1. HCl adsorbed on bare IrO2(110), coverage 0.83 per nm², reacted: split into Cl (on Ir) and H (on O), 1 Cl-H bond opened: vdW-DF2 (remark: the thin slab distorts) shortest adsorbate–surface Cl–Ir distance 2.36 Å